First-principles data

Calculations on trigonal Ta4V6SnSi [P-3m1] with DFT-r2SCAN yield an average DOS within approximately ±0.4 eV of the Fermi level of 1.025 states/eV per atom.
With DFT-r2SCAN, we obtain for orthorhombic Pb2CdSnTe4 [Imma] (ordered, space group Imma, 62% unlike pairs) (remark: doubtful) an average DOS within approximately ±0.4 eV of the Fermi level of 0.074 states/eV per atom.
With DFT-HSE06, we obtain for Hf3NbSe7Te [P3m1] an average DOS within approximately ±0.4 eV of the Fermi level of 0.206 states/eV per atom.
Calculations on orthorhombic TaNb2Si6 [I2_12_12_1] (ordered, space group I212121, 67% unlike pairs) with vdW-DF-cx yield an average DOS within approximately ±0.4 eV of the Fermi level of 0.313 states/eV per atom.
With DFT-PBEsol, we obtain for trigonal Ta2Sn3S6Se4 [P3m1] (under 1.5 GPa pressure) an average DOS within approximately ±0.4 eV of the Fermi level of 0.270 states/eV per atom.
Calculations on C14 TaCo2 ([11-20] axis strained uniaxially by +4.5%) with DFT-PBEsol yield an average DOS within approximately ±0.4 eV of the Fermi level of 1.463 states/eV per atom, a strain energy per atom of 25.30 meV atom⁻¹ and an axial stress under uniaxial loading (tensile positive) of 14.45 GPa.
Calculations on FeB-type HfSi with DFT-r2SCAN yield an average DOS within approximately ±0.4 eV of the Fermi level of 0.244 states/eV per atom.
With DFT-r2SCAN, we obtain for orthorhombic VMoRh10 [Imm2] an average DOS within approximately ±0.4 eV of the Fermi level of 1.035 states/eV per atom.